Calculated properties

PaBO$_{4}$ (No. 141) / r2SCAN meta-GGA / formation energy -3.3 eV/atom
In2TiO5 (Imm2) / optB86b-vdW / volume 14 Å³/atom
RbLiO (No. 194) / r2SCAN meta-GGA / density-of-states mass of the electrons 0.39 mₑ / electron mass in the lightest direction 0.40 mₑ / electron mass in the heaviest direction 0.41 mₑ / electrons' distance to the next band at their edge 1.56 eV / density-of-states mass of the holes 4.99 mₑ / hole mass in the lightest direction 2.18 mₑ
ZrMoP (No. 189) / PBEsol, quasi-harmonic to first order / mean linear thermal expansion at 300 K by PBEsol 6.5 10⁻⁶/K / mean linear thermal expansion from 300 to 1000 K by PBEsol 7.1 10⁻⁶/K / mean Grüneisen parameter at 300 K by PBEsol 1.72 / thermal pressure coefficient at 300 K by PBEsol 4.10 MPa/K